{"formula": "free-standing (100) slab of polar orthorhombic (Pca21) ZrO2 with 6 cation layers", "case": "polar axis c, 1×2 cell, bare, doped with 2 Sc for Zr and 1 O vacancy per 51 Å² cell, dopants in the middle layers", "xc": "r2SCAN+rVV10", "remark": "not checked against measurements", "average effective coordination number of Sc": 5.55, "mean Sc bond distance [angstrom]": 2.096, "mean QTAIM charge of Sc [e]": 2.09, "Sc–Sc nearest-neighbour separation [angstrom]": 3.72, "closest Sc-to-O-vacancy distance [angstrom]": 2.24, "mean change in the vectors of bonds distant from the dopant sites [angstrom]": 0.14}
{"formula": "α-Al2O3", "case": "O-site C next to Al-site Mg (C_O–Mg_Al), charge 0, C1 symmetry, local vibrational mode: the only one", "xc": "RPBE at r2SCAN's lattice", "remark": "its lab check passed, but had no case like this", "mode frequency (harmonic) [cm-1]": 930}
{"formula": "zinc blende GaN co-doped with 33.3% Ca and 16.7% Nb on the cation sites", "case": "stress-free, one quasi-random Ga24Ca16Nb8N48 cell", "xc": "r2SCAN+rVV10", "remark": "not checked against measurements", "total energy relative to the wurtzite structure [meV per formula unit]": 44.8}
{"formula": "hydroxyl-covered m-HfO2(-111) with terminal OH at 2.3/nm², bridging OH at 2.3/nm² and H2O at 2.3/nm²", "case": "surface Hf atom (bonded to 7 O; 2.0 Å below the adsorbate-free surface's top heavy atom) beside intact adsorbed Hf(NMe2)4, coverage 0.76 per nm²", "xc": "HSE06 ΔSCF on r2SCAN+rVV10 geometries", "remark": "its lab check passed, but had no case like this; at best metastable, as a reacted form is lower; a bond of the surface opens; less sure for a transition metal in a compound", "ΔE_B(Hf 4f7/2) relative to the substrate line [eV]": 0.27}
{"formula": "a-In-Zn-O (cation ratio In:Zn = 1:1)", "case": "O atom (bonded to 1 In and 2 Zn; 3.30 Å from the defect) at an O vacancy (charge +2; the missing O was bonded to 1 In and 3 Zn; nearest metals In at 1.9 Å, Zn at 2.2 Å, Zn at 2.6 Å, Zn at 3.0 Å and Zn at 3.3 Å)", "xc": "r²SCAN", "remark": "not checked against measurements; a learned potential made the glass; includes a lasting rearrangement of the glass; without the cell's charged background, about 0.2 eV higher per unit of positive charge; with the core hole its sign may differ", "initial-state O 1s core-level shift (CLS) from the mean O binding energy in the defect-free film [eV]": 0.06, "ΔE_B(O 1s, initial state) with respect to the same site in the defect-free cell [eV]": 0.42}
{"formula": "second transition state in the aqueous oxidation of the Si-Ge bond of SiH(GeH3)(OH)-GeH3 (a cluster model of SiGe) by H2O2 with NH3", "case": "3 further explicit waters, etchant at 1 mol/L, its parts already together, multistep oxidation; at this point: Ge-O forms, Si-Ge breaks, O-O breaks and H transfer", "xc": "ωB97M-V/SMD//B3LYP-D4", "Si-Ge WBO (bond to leaving group)": 0.63, "net atomic charge of the silicon centre from intrinsic atomic orbitals [e]": 0.98, "IAO charge on the leaving Ge [e]": 0.08}
{"formula": "silanol-terminated SiO2 (α-cristobalite, (101) face) with 4.9 single ≡Si–OH sites per nm²", "case": "surface O atom (bonded to Si, and to Ga of the adsorbate; 0.3 Å below the adsorbate-free surface's top heavy atom) beside the adsorbed product of the step O-GaCl2* + H → O-GaCl* + HCl (earlier: GaCl3 monomer binds at O-H and loses Cl as HCl), coverage 0.61 per nm²", "xc": "r2SCAN on r2SCAN+rVV10 geometries", "remark": "the product may have lower forms", "ground-state QTAIM charge of O [e]": -1.46, "Bader charge of O with the core hole (hole charge included) [e]": -0.84}
{"formula": "Zr on W's site in amorphous WSi2", "case": "mean over sites", "xc": "r²SCAN", "remark": "not checked against measurements; a learned potential made the glass; other atoms move most in some hops; only 2 sites gave a value; sites were chosen for an easy hop of the host's atom", "energy barrier for hopping into an adjacent W vacancy [eV]": 0.50, "E_a(vacancy hop) − E_a(W self-hop), from barrier difference minus vacancy binding [eV]": -2.13}
{"formula": "bare Ir(111) slab", "case": "C atom (bonded to 2 H, N and C) of intact adsorbed HNEtMe, coverage 0.98 per nm²", "xc": "r2SCAN on r2SCAN+rVV10 geometries", "ground-state QTAIM charge of C [e]": 0.28, "Bader charge of C with the core hole (hole charge included) [e]": -0.78, "adsorbate Bader electron gain in the core-hole state (overstates charge transfer)": 0.40}
{"formula": "amorphous In-Ga-Zn oxide (In:Ga:Zn = 2:3:1)", "case": "O atom (bonded to 2 In, 1 Ga and 1 Zn; 2.47 Å from the defect) at an O vacancy holding two H (charge +2; as one H on metal and a hydroxyl; the missing O was bonded to 1 In and 2 Ga; nearest metals Ga at 1.9 Å, In at 2.1 Å, Ga at 2.5 Å, In at 3.1 Å and Ga at 3.5 Å)", "xc": "LAK on r2SCAN geometries", "remark": "such values missed their lab check; a learned potential made the glass; the sign means little, as η is near 1", "¹⁷O quadrupolar coupling constant C_Q [MHz]": -2.11}
{"formula": "bare Rh(111) slab", "case": "surface Rh atom (bonded to 9 Rh, and to Cl and W of the adsorbate; 0.1 Å above the adsorbate-free surface's top heavy atom) beside reacted WOCl4 (split into Cl2OW (on Rh) and 2 × Cl (on Rh)), coverage 1.01 per nm²", "xc": "r2SCAN+rVV10", "remark": "other products may be lower", "minimum Rh–Rh bond length [angstrom]": 2.62, "longest Rh–Rh bond length [angstrom]": 2.79, "Rh(surface)-Cl(adsorbate) bond distance [angstrom]": 2.49, "Rh(surface)-W(adsorbate) bond distance [angstrom]": 2.59}
{"formula": "Si vacancy near the interface of HfO2/SiO2 on (001)-oriented Si", "case": "3.0 Å into the Si from interface 1, the upper (001) face of Si against SiO2, at a site bonded to 4 Si", "xc": "HSE", "remark": "one site in one model", "net spin magnetic moment in charge state -2 [μ_B]": 0.00, "minimum Si–Si distance across the vacancy (q = -2) [angstrom]": 2.57}
{"formula": "gas-phase reaction InMe2Et → InMeEt + Me", "xc": "a collision-limit estimate on PBE0-D3(BJ)", "remark": "not checked against measurements", "upper bound on log10(k∞/s⁻¹) at 400 °C": -2.3}
{"formula": "diamond cubic Si", "case": "substitutional C next to substitutional Te (C_Si–Te_Si), in its lowest form at each charge", "xc": "HSE", "Fermi level above E_V at which the stable charge state changes between +1 and 0, for a hydrostatic volume change of -1.5% [eV]": 0.490, "Fermi level above E_V at which the stable charge state changes between +1 and 0, for a hydrostatic volume change of +1.5% [eV]": 0.521, "ε(+1/0) − E_VBM at -2% (001) biaxial strain, lowest-energy orientation [eV]": 0.374, "ε(+1/0) − E_VBM at +2% (001) biaxial strain, lowest-energy orientation [eV]": 0.353, "CTL (+1/0) from the valence band edge at -1% strain, [110] uniaxial loading, most favourable orientation [eV]": 0.412, "CTL (+1/0) from the valence band edge at +1% strain, [110] uniaxial loading, most favourable orientation [eV]": 0.457}
{"formula": "Pd_4 cluster supported on a MoTe2 monolayer", "case": "lowest heaped or upright form", "xc": "r2SCAN+rVV10", "minimum Pd–Pd distance within the cluster [angstrom]": 2.62, "minimum distance to surface Te atoms [angstrom]": 2.50, "Bader charge transfer from the cluster to the support (positive when the cluster loses electrons) [e]": -0.66, "Σm_Hirshfeld over the cluster atoms (spin only) [μ_B]": 0.0, "adhesion energy relative to the free cluster frozen in its supported geometry (positive = bound) [eV]": 6.06}
{"formula": "the aqueous half-reaction [Ni(NH3)(H2O)5]³⁺ + e⁻ ⇌ [Ni(NH3)(H2O)5]²⁺", "xc": "r2SCAN-D4/SMD//B3LYP-D4 with 12 explicit outer waters", "remark": "the method's mean absolute error on like measurements is 0.30 V", "standard half-cell reduction potential versus SHE [V]": 1.83}
{"formula": "Ta impurity in the (111) Σ7 twist grain boundary of FCC Cu", "case": "one solute atom per 1.16 nm²", "xc": "RPBE", "remark": "only its sign in r2SCAN was checked against measurements", "Rice-Wang embrittlement energy per solute atom, signed negative for embrittlers and positive for cohesion enhancers, solute at its lowest-energy site on either fracture surface [eV]": 0.02}
{"formula": "2H-MoSe2", "sg": "P63/mmc", "case": "interstitial Mn", "xc": "DD-RSH-CAM", "remark": "this charge state isn't settled", "nearest-neighbour Mn–Se distance, charge state +2 [angstrom]": 2.58, "nearest-neighbour Mn–Se distance, charge state +1 [angstrom]": 2.60, "nearest-neighbour Mn–Se distance, charge state 0 [angstrom]": 2.60, "nearest-neighbour Mn–Se distance, charge state -1 [angstrom]": 2.59}
{"formula": "Si2H6 on CO-covered, Si-terminated NiSi2(111) (CO coverage 7.8 nm⁻²)", "case": "1.15 nm² cell", "xc": "optB88-vdW//rev-vdW-DF2", "remark": "the same calculation in rev-vdW-DF2 missed its lab check on clean surfaces; the surface itself rearranges; the layer rearranges into a lower form than its reference; the layer has a lower arrangement that the search missed; the layer is metastable", "adsorption energy, with more negative values meaning stronger binding [eV]": -0.63, "adsorption energy difference from the bare surface (positive if weaker) [eV]": -0.20}
{"formula": "bimolecular gas-phase abstraction step NH2 + Al(C2H5)3 → NH3 + Al(CH3CH)(C2H5)2", "xc": "transition-state theory with Eckart tunneling on ωB97M-V//ωB97X-D3(BJ)", "remark": "in ωB97M-V at 300 °C it's limited by collisions, so only an upper bound; overstated, as the saddle lies below the reactants", "log10 of the high-pressure-limit rate constant (cm³ molecule⁻¹ s⁻¹) at 100 °C": -9.2, "log10 of the high-pressure-limit rate constant (cm³ molecule⁻¹ s⁻¹) at 200 °C": -9.2, "log10 of the high-pressure-limit rate constant (cm³ molecule⁻¹ s⁻¹) at 300 °C": -9.2, "log10 of the high-pressure-limit rate constant (cm³ molecule⁻¹ s⁻¹) at 400 °C": -9.3}
{"formula": "Rh(OH)2F4 + H2O → Rh(OH)3F3 + HF (gas-phase protonolysis)", "xc": "r2SCAN-D4//ωB97X-D3(BJ)", "remark": "the same calculation in ωB97M-V missed its lab check on transition metals' reaction enthalpies", "enthalpy change of the reaction at 298 K [kJ mol⁻¹]": 28.5}
{"formula": "splitting of surface-bound WCl6 into adsorbed WCl5 and one chlorine adatom on the silicon-terminated (112) face of tetragonal WSi2 precovered with 18.5 tungsten atoms per square nanometer", "case": "1.24 nm² cell", "xc": "optB88-vdW//rev-vdW-DF2", "remark": "the same calculation in rev-vdW-DF2 missed its lab check on clean surfaces' barriers; an adsorbed state may be short-lived; it may split as it lands; the layer is metastable; only an estimate, as no saddle converged", "energy barrier for the surface reaction from the adsorbed initial state [eV]": 0.02, "E_a of the reverse step, with the products adsorbed apart as the reference [eV]": 4.54}
{"formula": "amorphous Ga-Zn oxide (Ga:Zn = 1:2)", "case": "Ga atom (bonded to 4 O at 1.83 to 1.89 Å) (the lower in coupling of 2 such), defect-free, quenched sample 5", "xc": "HSE06 on r2SCAN geometries", "remark": "such values missed their lab check; a learned potential made the glass", "nuclear quadrupole coupling constant C_Q of ⁷¹Ga [MHz]": -7.4}
{"formula": "BiSbTe3", "sg": "No. 10", "case": "Sb-site Nb (Nb_Sb), an ordered alloy", "xc": "r2SCAN+rVV10", "remark": "the spin is unsure", "μ_Nb in the PAW sphere at defect charge state q = -1 [μ_B]": 1.76}